According to r²SCAN+rVV10, C$_{15}$H$_{19}$ClN$_{2}$Pd (space group #2) has a conduction-band effective mass at 4° to the b direction of 7.0 m0 and a CB effective mass m$_{e}$* at 10° from the a* direction of 38 m0.
At the r²SCAN+rVV10 level, PrAcS3 (space group Pnma) shows an electron mass parallel to the b-axis of 0.42 m0, an effective electron mass in the c direction of 0.46 m0 and a m$_{e}$* along a of 0.46 m0.
At the r2SCAN meta-GGA level, Rb$_{3}$YF$_{7}$ (space group #8) shows an electron mass parallel to the b-axis of 6.8 m0, a CB effective mass m$_{e}$* at 6° from the a* direction of 7.5 m0 and a m$_{e}$* at 6° from c of 13 m0.
At the r²SCAN+rVV10 level, ZnSb$_{2}$H$_{4}$F$_{16}$ (space group #2) shows an electron effective mass at 10° from [011] of 0.77 m0, an effective mass of electrons at an angle of 8° to the crystallographic a axis of 0.81 m0 and a conduction-band effective mass at 23° to the b direction of 0.88 m0.
According to r²SCAN+rVV10, GeS (space group #63) has an electron mass parallel to the b-axis of 0.096 m0, an effective electron mass in the c direction of 1.1 m0 and a m$_{e}$* along a of 2.1 m0.
At the r2SCAN meta-GGA level, Ca$_{3}$Cu$_{2}$O$_{4}$F$_{2}$ (space group #139) shows a m$_{n}$* parallel to the (001) plane of 0.71 m0.
At the r²SCAN+rVV10 level, C8H4F3N (space group P21/c) shows a m$_{e}$* at 20° from c of 17 m0, a CB effective mass m$_{e}$* at 20° from the a* direction of 22 m0 and an electron mass parallel to the b-axis of 24 m0.
At the r²SCAN+rVV10 level, Tl2CaMgCl6 (space group C2/m) shows a CB effective mass m$_{e}$* at 5° from the a* direction of 0.37 m0, an electron mass parallel to the b-axis of 0.58 m0 and a m$_{e}$* at 5° from c of 0.70 m0.
According to r²SCAN+rVV10, Tl2AcScTe4 (space group P2/m) has a m$_{e}$* along a of 0.45 m0, an electron mass parallel to the b-axis of 0.58 m0 and an effective electron mass along c* of 7.5 m0.
At the r2SCAN meta-GGA level, Cs$_{2}$RuTe$_{3}$O$_{12}$ (space group #166) shows a m$_{n}$* parallel to the (001) plane of 3.1 m0 and an effective electron mass in the c direction of 23 m0.
At the r²SCAN+U level, NbV$_{3}$(PO$_{4}$)$_{6}$ (space group #1) shows a m$_{e}$* at 9° from c of 13 m0 and an electron effective mass at 25° from [011] of 41 m0.
At the r²SCAN+rVV10 level, MgCd5Cl12 (space group C2/m) shows a m$_{e}$* along a of 0.38 m0, an electron mass parallel to the b-axis of 0.38 m0 and an effective electron mass along c* of 0.48 m0.
At the r²SCAN+rVV10 level, CsRbCdBr4 (cesium rubidium cadmium bromide) (space group Ama2, no. 40) shows an effective electron mass in the c direction of 0.46 m0, a m$_{e}$* along a of 0.48 m0 and an electron mass parallel to the b-axis of 0.50 m0.
According to r2SCAN meta-GGA, Y(OH)Se (space group #11) has an electron mass parallel to the b-axis of 0.90 m0, an effective electron mass along c* of 1.2 m0 and a m$_{e}$* along a of 1.4 m0.
According to r²SCAN+rVV10, C$_{12}$H$_{12}$Cl$_{6}$Cu$_{2}$Zr (space group #11) has a m$_{e}$* along a of 1.7 m0.
According to r2SCAN meta-GGA, RbSnF$_{5}$ (space group #15) has an effective electron mass in the c direction of 0.66 m0, an electron effective mass perpendicular to the bc plane of 0.91 m0 and an electron mass parallel to the b-axis of 0.94 m0.